An O atom (bonded to 1 Ga and 2 Zn; 3.04 Å from the defect) at an O vacancy holding one H (charge -1; as H on metal; the missing O was bonded to 1 In, 1 Ga and 2 Zn; nearest metals Ga at 1.9 Å, Zn at 2.0 Å, In at 2.2 Å, Zn at 2.7 Å and Ga at 3.5 Å) in low-density amorphous structure of InGaZnO4 at 5.53 grams per cubic centimetre was studied in r²SCAN (remark: not checked against measurements; a learned potential made the glass; it may ionize in a larger cell; metals trap two of the electrons, and in HSE06 such forms are almost never as stable as charge +1; without the cell's charged background, about 0.2 eV higher per unit of positive charge; with the core hole its sign may differ), where its initial-state oxygen 1s core-electron binding energy minus its mean value in the film without defects equals -0.05 eV and its initial-state O 1s core-level binding energy shift relative to the same atom in the defect-free structure equals 0.08 eV.